* monoclinic HfO2 (P21/c), La on Hf's site next to Zr on Hf's site, charge 0, spin 1/2, about C1 symmetry, nucleus: La with 7 O at 2.24 to 2.44 Å, part of the defect, 2.36 Å from the atom with the most spin: r²SCAN on HSE06 geometries Voronoi atomic spin population ρ 0.025 electrons
* amorphous In2O3, O atom (bonded to 3 In at 2.07 to 2.23 Å) (the lower in coupling of 2 such), defect-free, quenched sample 6: r²SCAN (remark: such values missed their lab check; a learned potential made the glass) ¹⁷O quadrupolar coupling constant C_Q 4.42 MHz, EFG tensor asymmetry 0.17